Calculated properties

We ran r2SCAN and HSE06 on BaCaCuO₃ (space group #12) and found that its highest polar longitudinal frequency is 610 cm-1.